Crystal & Space group & Method & E_surf [J/m2] \\
\hline
HBO2(010) surface & Pca21 & r2SCAN meta-GGA & 0.35 \\